DFT results

rhombohedral ordered Ca0.2Sr0.8 (R-3m) / PET-OMAD-S (machine-learned potential) / modulus of rigidity (Hill average): 6.79 GPa / Young's modulus (Voigt–Reuss–Hill average): 17.27 GPa / c11: 25.73 GPa / c12: 7.46 GPa / c13: 4.35 GPa / c33: 29.27 GPa
orthorhombic ordered Mg0.5Zn0.5O (Pmm2) / PET-MAD-S 1.6 (machine-learned potential) / modulus of rigidity (Hill average): 44.72 GPa / Young's modulus (Voigt–Reuss–Hill average): 120.7 GPa
rhombohedral Mg2PI (R3m) / PBE+D3(BJ) / modulus of rigidity (Hill average): 10.55 GPa / Young's modulus (Voigt–Reuss–Hill average): 28.21 GPa / c11: 65.33 GPa / c12: 35.62 GPa / c13: 10.64 GPa
B2 MnNi (Pm-3m) / PBEsol (remark: doubtful) / modulus of rigidity (Hill average): 49.99 GPa / Young's modulus (Voigt–Reuss–Hill average): 137.2 GPa / c11: 193.5 GPa / Poisson's ratio from the Hill-averaged bulk and shear moduli: 0.372
ScLuAl2O6 (P-3m1) / MACE-MPA-0 (machine-learned potential) / modulus of rigidity (Hill average): 97.77 GPa / Young's modulus (Voigt–Reuss–Hill average): 249.0 GPa / c11: 289.8 GPa / c12: 128.8 GPa / c13: 136.0 GPa / c33: 268.1 GPa
GaAlNP (R3m) / PET-MAD-S 1.6 (machine-learned potential) / modulus of rigidity (Hill average): 54.25 GPa / Young's modulus (Voigt–Reuss–Hill average): 137.6 GPa / c11: 164.0 GPa / c12: 56.97 GPa / c13: 50.88 GPa / c33: 257.6 GPa
Sc2Ru3Cu3C2 (Pmmm) / PET-MAD-S 1.6 (machine-learned potential) / modulus of rigidity (Hill average): 71.32 GPa / Young's modulus (Voigt–Reuss–Hill average): 188.2 GPa / relative energy E_rel (reference: P-4m2 ordering): -6.499 meV per atom / Poisson's ratio from the Hill-averaged bulk and shear moduli: 0.319 / vL (polycrystal): 5.877 km s⁻¹ / transverse sound velocity vt of the polycrystalline aggregate: 3.029 km s⁻¹
hexagonal GaP / GFN1-xTB (tight binding) / modulus of rigidity (Hill average): 38.60 GPa / Young's modulus (Voigt–Reuss–Hill average): 97.64 GPa / c11: 125.1 GPa / c12: 47.27 GPa / c13: 32.74 GPa / c33: 146.7 GPa [measured: GaP (F-43m): shear modulus = 56.5 GPa, Young's modulus = 140 GPa]
tetragonal ordered Ge0.5Sn0.5O (P4mm) / rev-vdW-DF2 / modulus of rigidity (Hill average): 23.53 GPa / Young's modulus (Voigt–Reuss–Hill average): 59.84 GPa / c11: 101.4 GPa / c12: 97.05 GPa / c13: 12.08 GPa
tetragonal LuRh2As2 (P4/nmm) / MACE-MPA-0 (machine-learned potential) (remark: doubtful: it relaxed to a cell whose proportions differ from the given one's by over 8%) / modulus of rigidity (Hill average): 14.54 GPa / Young's modulus (Voigt–Reuss–Hill average): 41.96 GPa / c11: 136.7 GPa / c12: 124.7 GPa / c13: 111.8 GPa / c33: 133.3 GPa
trigonal Co3PdMn2 (P3m1) / MACE-MPA-0 (machine-learned potential) / modulus of rigidity (Hill average): 76.35 GPa / Young's modulus (Voigt–Reuss–Hill average): 189.0 GPa / c11: 240.2 GPa / c12: 68.22 GPa / c13: 46.99 GPa / c33: 276.9 GPa
rhombohedral Mg2GeSiO6 (R3) / SevenNet-0 (machine-learned potential) / modulus of rigidity (Hill average): 93.73 GPa / Young's modulus (Voigt–Reuss–Hill average): 238.8 GPa / c11: 357.4 GPa / c12: 140.2 GPa / c13: 78.89 GPa / c33: 294.0 GPa
trigonal GaAl2BAs4 (P3m1) / PET-MAD-S 1.6 (machine-learned potential) / modulus of rigidity (Hill average): 48.75 GPa / Young's modulus (Voigt–Reuss–Hill average): 121.0 GPa / c11: 141.7 GPa / c12: 48.64 GPa / c13: 32.80 GPa / c33: 192.5 GPa
orthorhombic Ta3CrO8 (Immm) / SevenNet-l3i5 (machine-learned potential) / modulus of rigidity (Hill average): 62.07 GPa / Young's modulus (Voigt–Reuss–Hill average): 167.1 GPa
CsCl-type ScAg / SevenNet-0 (machine-learned potential) / modulus of rigidity (Hill average): 13.35 GPa / Young's modulus (Voigt–Reuss–Hill average): 37.82 GPa / c11: 84.25 GPa / c12: 71.50 GPa / c44: 21.78 GPa / Poisson's ratio from the Hill-averaged bulk and shear moduli: 0.417
cubic ordered Mg0.75Zn0.25O (Pm-3m) / LDA / modulus of rigidity (Hill average): 119.9 GPa / Young's modulus (Voigt–Reuss–Hill average): 295.0 GPa / ΔE relative to R-3m: -4.63 meV per atom / Poisson's ratio from the Hill-averaged bulk and shear moduli: 0.230 / vL (polycrystal): 8.616 km s⁻¹
rock salt GeS (Fm-3m) / LDA / modulus of rigidity (Hill average): 56.47 GPa / Young's modulus (Voigt–Reuss–Hill average): 136.3 GPa / c11: 215.4 GPa / c12: 8.65 GPa / c44: 36.76 GPa / Poisson's ratio from the Hill-averaged bulk and shear moduli: 0.207
orthorhombic ordered Ta0.5Nb0.5P (Imm2) / PBE (remark: doubtful) / modulus of rigidity (Hill average): 109.8 GPa / Young's modulus (Voigt–Reuss–Hill average): 277.6 GPa / Poisson's ratio from the Hill-averaged bulk and shear moduli: 0.265 / vL (polycrystal): 6.261 km s⁻¹ / transverse sound velocity vt of the polycrystalline aggregate: 3.541 km s⁻¹ / Debye temperature ΘD from the average sound velocity: 466.0 K
H4NF (P63mc) / PET-MAD-S 1.6 (machine-learned potential) / modulus of rigidity (Hill average): 5.19 GPa / Young's modulus (Voigt–Reuss–Hill average): 14.77 GPa / c11: 41.02 GPa / c12: 30.59 GPa / c13: 26.81 GPa / c33: 38.82 GPa
monoclinic AgVS2 (C2/m) / MACE-MPA-0 (machine-learned potential) / modulus of rigidity (Hill average): 31.70 GPa / Young's modulus (Voigt–Reuss–Hill average): 80.32 GPa / max. Γ phonon freq. (computed cell): 366.5 cm^-1 / Poisson's ratio from the Hill-averaged bulk and shear moduli: 0.267 / vL (polycrystal): 4.336 km s⁻¹ / transverse sound velocity vt of the polycrystalline aggregate: 2.445 km s⁻¹
Ti2MoN3 (P-3m1) / MACE-MPA-0 (machine-learned potential) / modulus of rigidity (Hill average): 103.4 GPa / Young's modulus (Voigt–Reuss–Hill average): 273.2 GPa / c11: 414.6 GPa / c12: 184.4 GPa / c13: 211.5 GPa / c33: 279.6 GPa
trigonal HgCd3S3Se (P3m1) / PET-OMat-S+D3(BJ) (machine-learned potential) / modulus of rigidity (Hill average): 15.54 GPa / Young's modulus (Voigt–Reuss–Hill average): 42.62 GPa / c11: 76.96 GPa / c12: 47.72 GPa / c13: 40.25 GPa / c33: 87.12 GPa
trigonal CdZn2SeTe2 (P3m1) / Stillinger-Weber (force field) / modulus of rigidity (Hill average): 23.55 GPa / Young's modulus (Voigt–Reuss–Hill average): 61.88 GPa / c11: 83.77 GPa / c12: 38.97 GPa / c13: 38.55 GPa / c33: 100.4 GPa
MnCo4Ni3 (P-4m2) / MACE-MPA-0 (machine-learned potential) / modulus of rigidity (Hill average): 100.6 GPa / Young's modulus (Voigt–Reuss–Hill average): 253.8 GPa / c11: 259.6 GPa / c12: 129.4 GPa / c13: 137.6 GPa / c33: 273.5 GPa